{"compound": "Si(SiH3)F2-H + H2O2 + HCl reaction in water oxidizing the Si-H bond (silicon cluster model)", "system": "3 extra waters included explicitly, relative to the preassociated etchant at 1 M, multistep oxidation path", "method": "DLPNO-CCSD(T)/CBS//B3LYP-D4 plus ωB97M-V/SMD solvation", "remark": "this method missed its lab check; in ωB97M-V/SMD it lies below a neighboring minimum, so is no barrier from that side", "ΔG_TS1 referenced to the separate reactants (Si–O bond making and H transfer, T = 25 °C) [kJ/mol]": 54.0}
{"compound": "aqueous-phase scission of the molybdenum–oxygen bond in MoO2(OH)-OMoO2OH (a molecular model for MoO3) by NH3", "system": "1 M etchant, 3 more waters treated explicitly, bond from the metal to the incoming group forms first", "method": "LC-ωPBE-D3(BJ)/SMD//B3LYP-D4", "remark": "this method missed its lab check; includes the metal's uptake of water; the metal may hold too few waters; forms with a further bridge, which can be much lower, were left out", "ΔG_TS1 referenced to the separate reactants (Mo–N bond making and H transfer, T = 25 °C) [kJ/mol]": 16.2, "ΔG of the intermediate vs. separated reactants (bond intact, new ligand other than H2O on the metal, 25 °C) [kJ/mol]": -35.7, "Gibbs free energy change from the separated reactants to the product complex at 25 °C [kJ/mol]": -12.4}